TASK on r²SCAN geometries predicts that GaAlAs$_{2}$ (P-4m2) at a substitutional C doping level of 1.4×10²¹/cm³ (12.5% of Al positions) (ordered alloy, periodic array of neutral dopants, at the undoped r2SCAN lattice, no spin-orbit coupling) (remark: not checked against measurements) has a share of the conduction band edge on C of 2.9 % and a spin splitting of the conduction band edge (minority minus majority) of 0.050 eV.